Task: estimate the r²SCAN result for YScO₄ (#8).
Answer: C44 97.6 GPa, C55 109 GPa, C66 72.9 GPa, C15 -48.8 GPa, C25 17.1 GPa and C35 7.5 GPa

Q: What does r²SCAN give for In₄Zn₃AuBa₂ (#115)?
A: The (ρλ)_max (worst transport axis) is 26.0 ×10⁻¹⁶ Ω m².